Computed values

* MoSnO4 (space group P213): HSE theoretical minimum direct band gap 4.303 eV, direction-averaged hole mass mh (harmonic mean) 3.927 m₀